{"formula": "ordered Mg0.25Hg0.75Te", "sg": "I-42m", "xc": "r2SCAN+rVV10", "net spin moment [μ_B/atom]": 0.00}
{"formula": "Ag6F12Tc", "sg": "R-3", "case": "(21-31) slab", "xc": "r2SCAN meta-GGA", "vacuum work function [eV]": 6.48}
{"formula": "BaPdHf7O16", "sg": "P1", "xc": "r2SCAN0", "remark": "the magnetic order is undecided", "net spin moment [μ_B/atom]": 0.08}
{"formula": "Mn4O9Ta2", "sg": "P-3c1", "xc": "r2SCAN+U", "formation enthalpy [eV per atom]": -2.62}
{"formula": "Pb2MgUO6", "sg": "P21/c", "xc": "r2SCAN meta-GGA", "ρ [g/cc]": 9.09, "atomization energy per atom [eV per atom]": 5.40}
{"formula": "Br4Cs2Mg", "sg": "I4/mmm", "xc": "r2SCAN+rVV10", "formation enthalpy [eV per atom]": -1.94}
{"formula": "nickel perchlorate", "sg": "R-3", "xc": "r2SCAN+U+rVV10", "E_exf per unit area [meV Å⁻²]": 12.1}
{"formula": "Zr2Se3", "sg": "C2/m", "xc": "r2SCAN meta-GGA", "ρ [g/cc]": 5.99, "energy relative to competing phases [meV/atom]": 12, "atomization energy per atom [eV per atom]": 5.37, "D(EF) [per eV per atom]": 0.50}
{"formula": "O3SnZr", "sg": "I4/m", "xc": "r2SCAN meta-GGA", "mean atomic volume [Å³ per atom]": 16.8}
{"formula": "ordered Hf0.5Zr2.5N2", "sg": "C2/m", "xc": "r2SCAN meta-GGA", "compression modulus [GPa]": 192}
{"formula": "Ga3Mo2Zn9", "sg": "P-3m1", "xc": "r2SCAN+rVV10", "G [GPa]": 61, "Young's modulus E [GPa]": 156}
{"formula": "Mg3MoO6", "sg": "R-3", "xc": "r2SCAN+U", "net spin moment [μ_B/atom]": 0.00}